[PET-OMAD-S+D3(BJ) (machine-learned potential)] monoclinic CsCu2Cl2I (100) [P21/m, no. 11], 7.1-Å-thick slab: surface energy per unit area = 0.30 J/m^2
[CHGNet 0.3.0+D3(BJ) (machine-learned potential)] LaNiO6I [P312], (11-20) surface, 10.4 Å film: surface energy per unit area = 1.13 J/m^2